Simulation summary

hybrid DFT (HSE06) predicts that an S-for-N substitution at a dangling-bond N back-bonded to two Si, near the Si3N4/GaN interface on the polar faces (GaN(000-1)/a-Si3N4, N face, interface 2, distance 2.5 Å into a-Si3N4) (remark: one site in one model; a metastable level; this method missed its lab check) has a trap energy ET − EV for the +2/+1 transition, with respect to the GaN valence band of 1.46 eV and a trap energy ET − EV for the +1/0 transition, with respect to the GaN valence band of 1.45 eV. DFT (r2SCAN) predicts that O_i near the Al2O3/GaN(0001) interface (interface 1: Ga-polar GaN (0001) vs. amorphous Al2O3, site 3.8 Å inside the Al2O3, bonded to 2 Al + 1 O when charged 0, to 3 Al when charged -2) (remark: one site in one model; a metastable level in HSE06; the same calculation in HSE06 missed its lab check) has a trap energy ET − EV for the 0/-1 transition, with respect to the GaN valence band of 0.57 eV and a trap energy ET − EV for the -1/-2 transition, with respect to the GaN valence band of 0.45 eV. hybrid DFT (HSE06) gives H_i near the SiO2/GaN interface, both polar faces of GaN (1.5 Å into the amorphous SiO2 from interface 1, the Ga face, (0001), of GaN against SiO2, bonded to 1 O at charge +1, bonded to 1 Ga at charge -1) (remark: one site in one model; a metastable level; the H stays a proton, with its electrons on the stack's own atoms; this method missed its lab check) a trap energy ET − EV for the +1/0 transition, with respect to the GaN valence band of 2.97 eV, a (+1/0) charge transition level below the CBM of GaN of 0.24 eV, a thermodynamic transition level ε(+1/0) relative to the valence band maximum of amorphous SiO2 of 4.02 eV, an energy from the +1/0 transition level up to the amorphous SiO2 CBM of 3.45 eV, a trap energy ET − EV for the 0/-1 transition, with respect to the GaN valence band of 2.12 eV and a (0/-1) charge transition level below the CBM of GaN of 1.10 eV.